Calculated properties

| crystal | symmetry | case | functional | remark | result |
|---|---|---|---|---|---|
| rhombohedral MgCd2HgTe4 | R3m | - | r2SCAN | - | theoretical lowest direct band-gap energy E_dir 0.711 eV |
| rhombohedral Cd2Zn2S3Te | R3m | - | Stillinger-Weber (force field) | - | C44 26.21 GPa; VRH Poisson's ratio 0.327; longitudinal acoustic velocity (polycrystalline average) 5.068 km s⁻¹; aggregate shear-wave velocity V_S 2.568 km s⁻¹; Debye temperature derived from elastic moduli 296.9 K |
| tetragonal HfZr2TiN4 | I-4m2 | neutral hafnium antisite on the titanium site (Hf(Ti)), 32-atom supercell | LDA | - | DOS within ~0.4 eV of E_F 0.362 states/eV per atom |
| rhombohedral RuIrNi2Al4 | R-3m | indium substituting for iridium (In(Ir)), on 1 of 4 sublattice sites | r²SCAN+SOC | - | substitution energy E_sub 3.6 eV |
| pseudobrookite-type Sc2TiO5 | - | - | r2SCAN | - | mean atomic volume 12 Å³ per atom |
| L12 TaRh3 | - | manganese substituting for tantalum (Mn(Ta)), on 1 of 8 sublattice sites | r2SCAN | - | substitution energy E_sub 1.7 eV |
| orthorhombic HfZr3Ni4Au2 | Amm2 | - | PBEsol | - | DOS within ~0.4 eV of E_F 0.669 states/eV per atom; mixing enthalpy with respect to P4/mbm Hf2Ni2Au and P4/mbm Zr2Ni2Au 0.680 meV/atom |
| L12 TaCo3 | Pm-3m | Cr substituting for Ta, 1 in 8 | r2SCAN | - | a 3.582 Å; average nearest-neighbor distance at the 12-coordinate dopant site 2.464 Å; relative change in volume per atom -1.524 % |
| orthorhombic BaCaGa6SiGe | Amm2 | - | r2SCAN | - | density 5.440 g/cc; mean NN distance 2.717 Å; a 6.479 Å; b-axis lattice constant 6.496 Å; cell length c 10.10 Å; average bond length from Ba to its 18 closest atoms 3.487 Å |
| monoclinic CsRbIn2O2 | Cm | - | SevenNet-l3i5 (machine-learned potential) | - | Hill-averaged shear modulus G_H 5.15 GPa; polycrystalline Young's modulus (Hill) 13.23 GPa; VRH Poisson's ratio 0.284; longitudinal acoustic velocity (polycrystalline average) 1.938 km s⁻¹; aggregate shear-wave velocity V_S 1.065 km s⁻¹; Debye temperature derived from elastic moduli 114.7 K |
| monoclinic bismuth oxyselenide (Bi2O2Se) | C2/c | (001) surface plane, 8.6-Å-thick slab | HISS | doubtful: it includes the strain energy of another functional's geometry | surface formation energy 0.3 J/m2 |
| rhombohedral Y8FeSb3Se4 | R-3m | - | PBEsol | - | mean atomic volume 25 Å³ per atom |
| cubic PdAl | P213 | copper substituting for palladium (Cu(Pd)), on 1 of 16 sublattice sites | r²SCAN+rVV10 | - | DOS within ~0.4 eV of E_F 0.210 states/eV per atom |
| monoclinic Sn2Ge3C | Cm | aluminum substituting for germanium (Al(Ge)) (next to 1 Ge and 3 Sn), on 1 of 18 sublattice sites | HSE06 | - | DOS within ~0.4 eV of E_F 0.065 states/eV per atom |
| tetragonal Ta6OsRu | P4/mmm | - | r2SCAN | - | reflectance at 589 nm 54.62 %; RI at 589 nm 3.466; RI at 193 nm 1.817 |
| Ta3Ag2 | - | film with its surfaces parallel to the (110) planes, approximately 7 Å thick, with Cu on the outermost Ag sites | PBEsol | - | vacuum work function 4.6 eV |
| RhNi3Se8 | P-3m1 | sheet, 1 layer | rVV10 | - | E_f -0.1 eV atom⁻¹ |
| monoclinic ordered MoSe0.5Te1.5 | P2/m | - | r²SCAN+rVV10 | - | m_e* 0.57 m_e |
| Ga3SeS2 | - | two-dimensional crystal | r2SCAN | doubtful | electron affinity 3.5 eV |
| trigonal MgLaNi2P2 | P-3m1 | zinc substituting for magnesium (Zn(Mg)), on 1 of 4 sublattice sites | r2SCAN | - | substitution energy E_sub 0.8 eV |
| orthorhombic CaLaIrCu | Amm2 | - | r²SCAN+SOC | doubtful: it includes the strain energy of another functional's geometry | E_f -0.4 eV atom⁻¹ |
| tetragonal BaCuSn3 | I4mm | (100) surface plane, 4.9-Å-thick slab | PBEsol | - | surface formation energy 0.6 J/m2 |
| tetragonal NpPd2Si2 | I4/mmm | - | r²SCAN-L | not the ground state | net magnetization 0.8 μ_B/atom |
| KRhTe2 | R3m | Mn substituting for Rh, 1 in 7 | MS0 | doubtful: it includes the strain energy of another functional's geometry | substitution energy E_sub 0.6 eV |
| tetragonal SrPd2Ge2 | I4/mmm | (100) surface plane, 4.4-Å-thick slab | PET-OMat-S (machine-learned potential) | - | surface formation energy 0.7 J/m2 |
| orthorhombic W2MoVTe8 | Imm2 | - | rVV10 | - | a 3.604 Å; b-axis lattice constant 28.17 Å; cell length c 6.267 Å |
| monoclinic Sc3GeTe2 | C2/c | (010) surface plane, 6.0-Å-thick slab | HSE06 | - | theoretical band gap 0.0 eV |
| cubic Cs2PoI6 | Fm-3m | (111) surface plane, 20.3-Å-thick slab | r2SCAN | - | electron affinity 4.1 eV |
| hexagonal LaFe3Ge2 | P63/mmc | neutral interstitial oxygen (O(i)), 36 atoms per supercell, pure elements as reference | HSE06 | doubtful: it includes the strain energy of another functional's geometry | E_form -3.1 eV |
| hexagonal Hf3B2Bi | P63/mmc | - | HSE06 | doubtful | DOS within ~0.4 eV of E_F 0.303 states/eV per atom |
| Cu2Sn3 | - | film with its surfaces parallel to the (0001) planes, approximately 13 Å thick, with Sb on the outermost Sn sites | PBEsol | - | theoretical band gap 0.0 eV |
| rhombohedral Rh3In3Ga | R-3m | silver substituting for indium (Ag(In)), 16.7% Ag doping | WC | - | DOS within ~0.4 eV of E_F 0.473 states/eV per atom |